Calculated properties

[ωB97M-V//ωB97X-D3(BJ)] gaseous Mn(CO)5⁺, cation of: pentacarbonylmanganese: ground-state spin multiplicity = 1